| Crystal | System | Functional | Remark | Vacancy-mediated migration barrier into an adjacent Ni vacancy [eV] |
|---|---|---|---|---|
| La on Ni's site in amorphous Ni50Zr50 | mean over sites | RPBE on r2SCAN geometries | not checked against measurements; a learned potential made the glass; only 1 site gave a value; sites were chosen for an easy hop of the host's atom | 0.08 |